α-cristobalite SiO₂(101) surface with 4.9 single silanol groups per nm², band of the bend of OH bonded to Hf (mixed with the torsion of OH bonded to Si; one mode per cell) at the reacting site after the step Hf-O-H* + TiCl4 → Hf-O-TiCl3* + HCl (earlier: HfCl4 binds at O-H and loses Cl as HCl, then H2O replaces the grafted group's Cl with OH, releasing HCl (three times)), 1.6 nm² surface cell | PBEsol (remark: not checked against measurements; the product may have lower forms; rough, from few k-points) | absolute IR intensity A per cell (E ∥ surface, both directions summed): 120 km/mol